Calculated properties

DFT-PBEsol predicts that neutral antisite Zn on the Al sublattice in LaPd4ZnAl2 (space group R-3m) (32-atom cell, chemical potentials of the pure elements) has a formation energy E_f of 0.76 eV.